Simulation summary

a (11-20)-oriented AsGaPTl surface (R3m) (film thickness 8.3 Å) was studied in PBEsol, where its calculated smallest direct gap equals 0.830 eV.

Within PBE, a (0001) film of SiO2 (about 7 Å thick, with S for the outermost O) is found to have a calculated smallest direct gap of 2.774 eV.

Within PBEsol, a (010)-oriented Al2GaInS6 surface (Cm) (film thickness 7.4 Å) is found to have a calculated smallest direct gap of 0.740 eV.

Within HSE06@PBE, a 2D sheet of CdGeI4 (Pm) (3-layer) is found to have a calculated smallest direct gap of 3.075 eV.

a (11-20)-oriented Al3N4Y surface (P3m1) (film thickness 4.9 Å) was studied in HSE06, where its calculated smallest direct gap equals 2.599 eV.

A sheet of InGaSeTe (R3m) (1 layer) was studied in HSE06@PBE, where its calculated smallest direct gap equals 1.030 eV.

a (100)-oriented ordered Sn0.5Ge0.5O2 surface (I-4m2) (film thickness 5.9 Å) was studied in HSE06@PBE, where its calculated smallest direct gap equals 3.245 eV.

Within HSE06@PBE, MoSe3TeW (P2/m) is found to have a calculated smallest direct gap of 1.433 eV.